First-principles data

formula & symmetry & method & plasma frequency [eV] & rms Fermi velocity [×10⁵ m/s] & resistivity times mean free path [×10⁻¹⁶ Ω m²] & lowest plasma frequency [eV] & highest plasma frequency [eV] & resistivity times mean free path along best axis [×10⁻¹⁶ Ω m²] \\
\hline
Y$_{2}$Sn$_{3}$ & P$\bar{1}$ & DFT (r2SCAN) & 2.39 & 3.49 & 32.8 & 2.14 & 2.73 & 26.6 \\
Pd$_{3}$Bi$_{2}$Sb$_{2}$ & C2/m & DFT (r2SCAN) & 4.83 & 7.27 & 16.0 & 4.33 & 5.23 & 13.7 \\
Nb$_{5}$GaSb$_{2}$ & I4/mcm & DFT (r2SCAN) & 3.19 & 3.97 & 20.5 & 2.95 & 3.62 & 16.7 \\
Mg$_{6}$PdIn$_{2}$ & P$\bar{6}$2m & DFT (r2SCAN) & 5.48 & 8.20 & 14.7 & 5.26 & 5.89 & 13.9 \\